Relaxed structures from a DFT study of one F atom on free-standing monolayer 1H-MoS2 with one S vacancy in the upper face

They can include metastable forms, forms that only their symmetry keeps from distorting, and reference structures, such as a clean host or a free molecule. Many lattices were held, and may come from another functional. Learned potentials proposed many of the starting structures, and made any amorphous part.

A sheet (1 F, 27 Mo and 53 S atoms, net moment 1 μB), relaxed in r2SCAN+rVV10:
81
Lattice="14.2902 8.2505 0 -14.2902 8.2505 0 0 0 17" pbc="T T F"
S -0.024 0.017 6.12
S -1.627 2.744 6.167
S 1.571 2.742 6.172
S 4.743 2.753 6.229
S -6.371 5.504 6.227
S -3.204 5.502 6.221
S -0.028 5.509 6.207
S 3.152 5.499 6.222
S 6.324 5.5 6.231
S 9.498 5.5 6.21
S -11.126 8.273 6.163
S -7.957 8.258 6.229
S -4.784 8.256 6.236
S -1.614 8.258 6.227
S 1.562 8.256 6.226
S 4.736 8.252 6.231
S 7.911 8.252 6.221
S 11.082 8.268 6.161
S -6.376 11.001 6.234
S -3.194 11.008 6.225
S -0.027 11.004 6.222
S 3.143 11.006 6.222
S 6.328 10.997 6.224
S 9.498 11.003 6.216
S 4.751 13.746 6.201
S -1.587 13.756 6.175
S 1.533 13.752 6.171
Mo -0.036 3.646 7.735
Mo 11.115 6.438 7.735
Mo -12.759 9.131 7.691
Mo 12.696 9.132 7.682
Mo -0.03 14.745 7.695
Mo 3.131 14.674 7.725
Mo -3.195 3.654 7.766
Mo 3.143 3.655 7.771
Mo 6.325 3.668 7.793
Mo -7.967 6.421 7.778
Mo -4.784 6.417 7.789
Mo -1.613 6.415 7.777
Mo 1.559 6.413 7.777
Mo 4.735 6.416 7.789
Mo 7.92 6.421 7.78
Mo -9.556 9.167 7.787
Mo -6.372 9.17 7.795
Mo -3.195 9.178 7.791
Mo -0.025 9.175 7.785
Mo 3.147 9.175 7.786
Mo 6.329 9.167 7.786
Mo 9.515 9.166 7.767
Mo -4.781 11.926 7.782
Mo -1.602 11.942 7.773
Mo 1.549 11.939 7.771
Mo 4.737 11.921 7.775
Mo 7.915 11.917 7.782
S -11.228 8.236 9.209
S -1.576 2.67 9.285
S 1.512 2.693 9.281
S 4.724 2.756 9.347
S -6.38 5.5 9.342
S -3.19 5.483 9.338
S -0.029 5.472 9.319
S 3.138 5.487 9.339
S 6.332 5.508 9.346
S 9.535 5.523 9.32
S -7.966 8.247 9.347
S -1.609 8.249 9.343
S 1.56 8.248 9.342
S 11.169 8.247 9.298
S 4.735 8.254 9.346
S 7.932 8.253 9.338
S -6.367 11.01 9.35
S -3.186 11.027 9.342
S -0.025 11.021 9.338
S 3.14 11.023 9.337
S 6.325 11.005 9.341
S 9.513 10.994 9.333
S -1.57 13.844 9.294
S 1.516 13.832 9.293
S 4.713 13.762 9.316
S -4.779 8.252 9.351
F -10.951 8.019 10.88

A sheet (1 F, 27 Mo and 53 S atoms, net moment 1 μB), relaxed in r2SCAN+rVV10:
81
Lattice="14.2902 8.2505 0 -14.2902 8.2505 0 0 0 17" pbc="T T F"
F 0.026 0.021 6.205
S -1.625 2.808 7.577
S 1.615 2.76 7.609
S -9.516 5.495 7.649
S 0 5.513 7.648
S -11.094 8.27 7.61
S 11.067 8.251 7.595
S -1.613 13.71 7.594
S 1.619 13.69 7.576
S -4.777 2.76 7.658
S 4.769 2.754 7.674
S -6.354 5.506 7.666
S -3.191 5.524 7.657
S 3.183 5.501 7.667
S 6.349 5.497 7.676
S 9.519 5.496 7.657
S 1.592 8.246 7.666
S 4.766 8.241 7.676
S 7.924 8.248 7.661
S -7.935 8.257 7.667
S -4.771 8.257 7.676
S -1.593 8.254 7.665
S -6.356 11.001 7.675
S -3.186 10.988 7.66
S 0.002 10.984 7.656
S 3.189 10.977 7.657
S 6.351 10.995 7.666
S 14.273 8.241 7.857
Mo 1.604 0.927 9.14
Mo -1.639 0.996 9.094
Mo 0.041 14.583 9.093
Mo -0.006 3.646 9.172
Mo -6.356 3.671 9.223
Mo -3.173 3.684 9.203
Mo 3.166 3.664 9.22
Mo 6.35 3.667 9.237
Mo -7.943 6.421 9.221
Mo -4.77 6.422 9.231
Mo -1.593 6.417 9.216
Mo 1.589 6.412 9.22
Mo 4.763 6.41 9.237
Mo 7.941 6.42 9.225
Mo 11.134 6.429 9.181
Mo -9.535 9.161 9.22
Mo -6.357 9.171 9.237
Mo -3.177 9.169 9.231
Mo 0.001 9.161 9.221
Mo 3.177 9.16 9.231
Mo 6.352 9.166 9.232
Mo 9.524 9.165 9.202
Mo -4.761 11.918 9.225
Mo -1.592 11.916 9.201
Mo 1.603 11.911 9.202
Mo 4.761 11.913 9.217
Mo 3.154 14.674 9.172
S -1.562 2.723 10.744
S 1.54 2.7 10.745
S -11.184 8.236 10.745
S 11.18 8.268 10.724
S -1.54 13.798 10.723
S 1.575 13.787 10.743
S -4.754 2.749 10.766
S 4.749 2.743 10.784
S -6.361 5.502 10.786
S -3.174 5.499 10.78
S -0.003 5.47 10.754
S 3.164 5.489 10.788
S 6.358 5.501 10.795
S 9.558 5.518 10.763
S -7.955 8.248 10.788
S -1.585 8.245 10.784
S 1.584 8.242 10.786
S 4.765 8.247 10.794
S -4.766 8.254 10.794
S 7.953 8.254 10.783
S -6.347 11.007 10.794
S -3.166 11.012 10.782
S 0.003 11.01 10.764
S 3.174 11.003 10.78
S 6.348 11.006 10.785
S 4.734 13.764 10.755

A sheet (1 F, 27 Mo and 53 S atoms, net moment 1 μB), relaxed in r2SCAN+rVV10:
81
Lattice="14.2902 8.2505 0 -14.2902 8.2505 0 0 0 17" pbc="T T F"
F -2.239 2.378 6.077
S -1.625 2.721 7.749
S 1.624 2.737 7.737
S -14.274 8.252 7.667
S -11.112 8.278 7.738
S 11.117 8.259 7.729
S -1.559 13.75 7.736
S 1.574 13.751 7.737
S -9.519 5.505 7.781
S -6.346 5.506 7.797
S -3.171 5.51 7.783
S 0.017 5.511 7.78
S 3.189 5.503 7.798
S 6.358 5.506 7.801
S -7.933 8.259 7.794
S -4.756 8.258 7.803
S -1.579 8.257 7.797
S 1.599 8.258 7.801
S 4.77 8.255 7.808
S 7.943 8.256 7.792
S -9.511 11.008 7.793
S -6.342 11.004 7.801
S -3.162 11.005 7.794
S 0.008 11.003 7.791
S 3.177 11.005 7.796
S 6.352 11.002 7.799
S 9.512 11.004 7.784
S -4.759 13.751 7.781
Mo -1.536 0.893 9.229
Mo 0.009 14.734 9.25
Mo 1.544 0.892 9.253
Mo -3.166 3.649 9.322
Mo 0.018 3.632 9.307
Mo 3.181 3.654 9.344
Mo -11.139 6.441 9.303
Mo -1.577 6.41 9.343
Mo -9.538 9.173 9.342
Mo 9.552 9.17 9.335
Mo -1.569 11.94 9.34
Mo 1.584 11.941 9.341
Mo -3.138 14.686 9.301
Mo -6.348 3.669 9.355
Mo 6.36 3.671 9.359
Mo -7.941 6.425 9.35
Mo -4.753 6.417 9.354
Mo 1.598 6.416 9.353
Mo 4.77 6.418 9.364
Mo 7.956 6.424 9.351
Mo -6.348 9.172 9.361
Mo -3.163 9.176 9.359
Mo 0.009 9.174 9.357
Mo 3.18 9.178 9.364
Mo 6.362 9.172 9.362
Mo -4.747 11.926 9.351
Mo 4.761 11.929 9.352
S -1.536 2.668 10.849
S -4.741 2.744 10.901
S 1.548 2.671 10.864
S -9.558 5.528 10.889
S -6.349 5.506 10.912
S -3.156 5.479 10.899
S 0.008 5.46 10.887
S 3.174 5.485 10.914
S 6.369 5.507 10.918
S 9.573 5.526 10.889
S -1.577 8.244 10.911
S 1.592 8.25 10.917
S -11.204 8.254 10.859
S -7.954 8.255 10.911
S -4.754 8.252 10.916
S 4.771 8.256 10.923
S 7.972 8.256 10.909
S 11.22 8.256 10.85
S -9.529 10.997 10.911
S -6.336 11.01 10.916
S -3.152 11.024 10.91
S 0.007 11.022 10.908
S 3.168 11.028 10.912
S 6.352 11.011 10.915
S -1.531 13.843 10.857
S 1.546 13.843 10.857

A sheet (1 F, 27 Mo and 53 S atoms, net moment 1 μB), relaxed in r2SCAN+rVV10:
81
Lattice="14.2902 8.2505 0 -14.2902 8.2505 0 0 0 17" pbc="T T F"
F -0.036 0.764 6.062
S 1.612 2.764 7.746
S -11.115 8.282 7.743
S 11.114 8.284 7.748
S -0.004 0.042 7.76
S -4.769 2.769 7.809
S -1.617 2.763 7.752
S 4.769 2.768 7.804
S -9.529 5.511 7.796
S -6.352 5.514 7.815
S -3.182 5.514 7.812
S -0.002 5.516 7.796
S 3.18 5.516 7.808
S 6.353 5.515 7.813
S 9.53 5.511 7.797
S -7.938 8.266 7.807
S -4.764 8.263 7.823
S -1.59 8.262 7.819
S 1.589 8.262 7.818
S 4.764 8.264 7.822
S 7.939 8.267 7.808
S -6.348 11.012 7.814
S -3.171 11.007 7.813
S -0.001 11.004 7.816
S 3.171 11.008 7.812
S 6.349 11.013 7.816
S -1.567 13.742 7.76
S 1.565 13.742 7.758
Mo -1.551 0.921 9.264
Mo 1.55 0.921 9.257
Mo -0.001 3.644 9.317
Mo -11.152 6.447 9.315
Mo 11.151 6.447 9.319
Mo -0.001 14.71 9.289
Mo -6.353 3.68 9.374
Mo -3.17 3.671 9.361
Mo 3.169 3.67 9.354
Mo 6.352 3.68 9.37
Mo -7.95 6.434 9.364
Mo -4.765 6.426 9.379
Mo -1.589 6.42 9.369
Mo 1.588 6.42 9.367
Mo 4.764 6.426 9.376
Mo 7.949 6.434 9.365
Mo -9.545 9.179 9.35
Mo -6.357 9.181 9.376
Mo -3.174 9.181 9.381
Mo 0 9.176 9.378
Mo 3.174 9.181 9.379
Mo 6.356 9.181 9.377
Mo 9.544 9.179 9.355
Mo -4.754 11.934 9.367
Mo -1.582 11.937 9.366
Mo 1.581 11.937 9.364
Mo 4.753 11.934 9.367
S -1.542 2.69 10.878
S 1.542 2.689 10.872
S -4.754 2.754 10.924
S 4.751 2.754 10.918
S -9.569 5.536 10.902
S -6.364 5.515 10.932
S -3.168 5.498 10.931
S 0 5.468 10.904
S 3.168 5.495 10.927
S 6.362 5.513 10.93
S 9.567 5.535 10.903
S -11.209 8.265 10.868
S -7.965 8.265 10.923
S -4.768 8.263 10.938
S -1.587 8.252 10.935
S 1.587 8.252 10.934
S 4.766 8.261 10.937
S 7.962 8.264 10.926
S 11.206 8.264 10.873
S -6.347 11.02 10.93
S -3.168 11.027 10.933
S 0 11.022 10.93
S 3.167 11.027 10.932
S 6.344 11.02 10.931
S -1.547 13.834 10.884
S 1.547 13.835 10.883

A sheet (1 F, 27 Mo and 53 S atoms, net moment 1 μB), relaxed in r2SCAN+rVV10:
81
Lattice="14.2902 8.2505 0 -14.2902 8.2505 0 0 0 17" pbc="T T F"
S -1.628 13.707 6.892
S 1.627 13.707 6.892
S -0.001 16.488 6.948
S -1.606 2.738 6.964
S 1.603 2.737 6.965
S -4.767 2.751 6.99
S 4.765 2.75 6.99
S -9.524 5.502 6.973
S -6.358 5.499 6.989
S -3.185 5.498 6.983
S -0.001 5.497 6.971
S 3.183 5.497 6.984
S 6.355 5.499 6.989
S 9.521 5.502 6.972
S -4.777 8.244 6.986
S -1.595 8.241 6.974
S 1.594 8.241 6.974
S 4.775 8.244 6.987
S -11.13 8.28 6.971
S -7.952 8.254 6.991
S 7.95 8.254 6.991
S 11.127 8.28 6.97
S -6.359 10.996 6.985
S -3.193 10.981 6.962
S -0.001 10.981 6.954
S 3.191 10.981 6.964
S 6.356 10.997 6.986
Mo -0.001 14.59 8.375
Mo -1.566 0.923 8.517
Mo 1.563 0.922 8.517
Mo -0.001 3.65 8.518
Mo -6.353 3.667 8.55
Mo -3.176 3.666 8.544
Mo 3.173 3.665 8.545
Mo 6.352 3.666 8.549
Mo -7.949 6.417 8.544
Mo -4.77 6.414 8.547
Mo -1.591 6.41 8.536
Mo 1.588 6.41 8.536
Mo 4.768 6.413 8.548
Mo 7.947 6.417 8.544
Mo 11.132 6.426 8.507
Mo -9.545 9.169 8.55
Mo -6.361 9.166 8.548
Mo -3.181 9.162 8.536
Mo -0.001 9.159 8.525
Mo 3.179 9.162 8.537
Mo 6.359 9.166 8.549
Mo -4.761 11.915 8.532
Mo -1.597 11.91 8.5
Mo 1.595 11.91 8.501
Mo 4.759 11.915 8.533
Mo 3.156 14.676 8.508
Mo 9.543 9.169 8.55
F -0.003 0.251 9.831
S -1.542 13.783 10.033
S 1.54 13.783 10.034
S -1.578 2.733 10.084
S 1.574 2.732 10.085
S -4.76 2.751 10.108
S 4.759 2.75 10.108
S -6.361 5.501 10.108
S -3.175 5.5 10.102
S -0.001 5.481 10.088
S 3.173 5.499 10.103
S 6.36 5.5 10.108
S -11.168 8.242 10.083
S -7.955 8.25 10.106
S -1.586 8.248 10.092
S 1.584 8.248 10.093
S 7.953 8.249 10.106
S 11.165 8.241 10.083
S -4.767 8.251 10.104
S 4.766 8.251 10.105
S -6.344 11.004 10.103
S -3.166 11.006 10.086
S -0.001 11.009 10.064
S 3.164 11.006 10.087
S 6.343 11.004 10.104
S -4.735 13.758 10.083
S 4.733 13.758 10.085
